Simulation summary

compound  symmetry  system  functional  remark  result
low-density amorphous InGaZnO4 (4.75 g/cm³)  -  O atom (bonded to 1 In, 1 Ga and 1 Zn; to 2 In, 1 Ga and 1 Zn without the defect; 3.03 Å from the defect) at interstitial H (charge +1; as a hydroxyl; nearest metals Ga at 2.5 Å, Ga at 2.5 Å, Zn at 2.6 Å, In at 2.9 Å and In at 3.2 Å)  HSE06 on r2SCAN geometries  such values missed their lab check; a learned potential made the glass; the structure isn't a minimum in HSE06  ¹⁷O QCC (C_Q) 4.06 MHz
NF3 adsorbed on OH-terminated amorphous SiO2 (4.1 OH nm⁻²)  -  coverage 0.69 per nm², reacted: split into NOF (with O from the surface, unbound) and 2 × F (on Si), 2 F-N bonds opened  rev-vdW-DF2//r2SCAN+rVV10  the same calculation in r2SCAN+rVV10 missed its lab check; one small patch, and a learned potential made the glass; the surface is metastable, as it has a lower form; other products may be lower  reactive adsorption energy from the gas (negative if exothermic) -4.42 eV
a 4-atom W cluster on monolayer 1T-PtSe2  -  lowest heaped or upright form  r2SCAN+rVV10  -  r_min(W-W) within the cluster 2.25 angstrom; shortest distance to a surface Se atom 2.42 angstrom; cluster net charge from Bader analysis 1.49 e; sum of the Hirshfeld spin moments of the cluster atoms 0.0 Bohr magnetons; adhesion energy of the cluster to the support, without cluster relaxation energy (positive = attractive) 6.35 eV
gas-phase dissociative ionization e⁻ + GeMe2I2 → GeMe2I + I⁺ + 2 e⁻  -  -  CCSD(T)//ωB97X-D3(BJ)  not checked against measurements  0 K thermochemical threshold energy 13.14 eV
NbAs  I41md  freestanding 0.69-nm-thick (100)-oriented thin film, slab of 4 atomic layers, ordered H adlayer (2.4 atoms/nm²) on the top surface, 300 K, transport along [001]  DFT-r2SCAN  not checked against measurements; a slightly lower magnetic state may exist; for the clean film: a slightly lower magnetic state may exist  ballistic conductance relative to the clean film along the same crystal direction 0.990
free-standing HfO2 slab (parent phase: tetragonal P42/nmc, orientation: (112), cation layers: 5)  -  symmetry-restricted bare slab, Miller indices for a 3.6 × 3.6 × 5.2 Å cell  r2SCAN+rVV10  not checked against measurements; keeps its phase only while its symmetry is held  cation interlayer distance d_1,2, counted from the surface and averaged over the two sides of the slab 1.450 angstrom; cation interlayer distance d_2,3, counted from the surface and averaged over the two sides of the slab 1.933 angstrom
the gas-phase dissociative electron attachment e⁻ + Ir(chd) → Ir⁻ + chd  -  chd: 1,3-cyclohexadiene  B2GP-PLYP-D3(BJ)//ωB97X-D3(BJ)  not checked against measurements  0 K thermochemical threshold energy 1.08 eV
clean (0001) surface of ruthenium  -  band of the rock of CH3 bonded to C (mixed with the twist of CH2 bonded to C and S; the higher in wavenumber of 2 such; one mode per cell) at the reacting site after the step EtSH → SEt* + H* (EtSH dissociates at a bond to H), slab model with a cell area of 1.0 nm²  r2SCAN+rVV10  such values missed their lab check in r2SCAN+rVV10; the product may have lower forms  harmonic wavenumber 1244 cm^-1; harmonic wavenumber with deuterium substituted for hydrogen 973 cm^-1
the reaction SiOCH(CH2N(CH3)2)(CH3)* → dmap* + Si* on Ni(111)  -  dmap: 1-dimethylamino-2-propoxide  harmonic transition-state theory on r2SCAN+rVV10//rev-vdW-DF2  the same calculation in rev-vdW-DF2 missed its lab check on barriers  log10 of the rate constant of the forward reaction in s⁻¹ at 200 °C 2.2; log10 of the rate constant of the forward reaction in s⁻¹ at 300 °C 4.0; log10 of the rate constant of the forward reaction in s⁻¹ at 400 °C 5.4; lg(k_rev/s⁻¹) at 300 °C, site-normalised, unit coverages 5.6
gaseous ZnCl2(OMe2)  -  name: dichloro(dimethyl ether)zinc  r2SCAN-D4//ωB97X-D3(BJ)  not checked against measurements  first vertical ionization energy 10.06 eV; IP_ad 9.85 eV; electron affinity (adiabatic, anion in loosely held pieces) 0.73 eV; vertical detachment energy of the anion (weakly bound fragments) 2.72 eV
gas-phase reaction Se(NMe2)2 → Se(NMe2) + NMe2  -  -  a collision-limit estimate on PBE0-D3(BJ)  not checked against measurements  maximum possible log10 k∞ at 200 °C, k∞ in s⁻¹ 1.7; maximum possible log10 k∞ at 300 °C, k∞ in s⁻¹ 4.9; maximum possible log10 k∞ at 400 °C, k∞ in s⁻¹ 7.1
monoclinic Ga2O3  -  substitutional Ni impurity at the Ga site, charge -1, spin 1, on the Ga site with 6 O at a mean 2.00 Å, about Cs symmetry  DFT-HSE06  -  total gallium spin population 0.01 electrons; total nickel spin population 1.75 electrons; total oxygen spin population 0.24 electrons
3C-SiC (F-43m) with As on 1.56% of the Si sites (7.6×10²⁰ cm⁻³)  -  periodic array of neutral dopants, at the undoped r2SCAN lattice, no spin-orbit coupling  DFT-r2SCAN  the same calculation in HSE06 missed its lab check  theoretical bandgap shift upon doping, measured between the host-like band edges -0.011 eV
tetragonal Hf0.5Zr0.5O2 (P42/nmc) doped with nitrogen on 9.38% of the anion sites, charge-balanced by oxygen vacancies on 4.69% of the O sites  -  cell and ions relaxed to zero stress, single Hf16Zr16O55N6 SQS cell  DFT (LDA)  not checked against measurements  shortest pseudocubic lattice parameter 5.022 angstrom; intermediate pseudo-cubic cell parameter 5.030 angstrom; longest pseudocubic lattice constant 5.067 angstrom
W  Im-3m  coherent twin boundary on (112), under 2% tensile biaxial strain in the plane  LDA on r2SCAN geometries  not checked against measurements  planar fault energy 775 mJ/m²
polar Pca2₁ phase of ZrO2 with 6.25 cat.% Ti  -  (001) thin film under +2% biaxial strain, one quasirandom Zr30Ti2O64 supercell  r2SCAN+rVV10  not checked against measurements  cell parameter a 5.370 angstrom; lattice constant b 5.141 angstrom; cell length c 5.020 angstrom